First-principles data

Cl-Si(111) with one Si-Cl bond on each topmost Si atom, recoil ejection of SiCl from the surface, SiCl group with 3 Si–Si bonds to the solid and its Si at 2.06 Å below the outermost atom, launched as a whole with 8.435 eV along the outward normal, 1.15 nm² surface cell, T = 0 K, single trajectory; r2SCAN molecular dynamics; maximum substrate atom displacement at the moment of SiCl escape 0.15 angstrom